Simulation summary

| crystal | space group | method | remark | result |
|---|---|---|---|---|
| Re$_{5}$Si$_{3}$ | I4/mcm, tetragonal | r2SCAN | - | cell volume per atom 13.5 Å^3/atom |
| C$_{3}$Cd$_{4}$Ti$_{5}$ | R-3m, rhombohedral | r2SCAN | - | bulk resistivity at room temperature 16.8 μΩ·cm |
| (100) orthorhombic In$_{2}$O$_{12}$W$_{3}$ surface | - | r2SCAN | - | surface energy per unit area 0.44 J m-2 |
| BiO$_{3}$Rb | Pm-3m, cubic | r2SCAN | with spin-orbit coupling | signed distance to the hull of all other phases (positive above) 93 meV atom⁻¹ |
| (0001) CaMg$_{2}$N$_{2}$ surface | P-3m1, trigonal | r2SCAN | - | ionization energy 3.23 eV |
| CLi$_{2}$MgMo$_{6}$N$_{8}$ | R3m, rhombohedral | r2SCAN | - | cell volume per atom 9.7 Å^3/atom |
| BiNaO$_{6}$Te | P312, trigonal | HSE06 | - | calculated min. direct gap 3.13 eV; bandgap calculated with spin–orbit coupling (SOC) 2.94 eV |
| Cs5BiMo4O16 | C2/c | r2SCAN | - | density ρ 4.78 g cm⁻³; signed distance to the hull of all other phases (positive above) -8 meV atom⁻¹; cohesive energy 5.03 eV atom⁻¹ |
| CuPt-ordered GaInP$_{2}$ | R3m, rhombohedral | phonons at Γ and the response to a field (r2SCAN) | - | static relative permittivity supplied to AMSET 12.3; effective polar-mode energy E$_{po}$ 44 meV |
| Ga$_{4}$K$_{3}$NaO$_{8}$ | P2$_{1}$, monoclinic | r2SCAN | - | calculated VBM–CBM gap 3.66 eV |
| Sc3Hf2Ti2Ge2N10 | P-3m1 | r2SCAN+rVV10 | - | ΔH$_{f}$ -1.63 eV atom⁻¹ |
| B$_{3}$O$_{8}$Ti$_{2}$ | C2, monoclinic | r2SCAN+U | - | ΔH$_{f}$ -2.86 eV atom⁻¹ |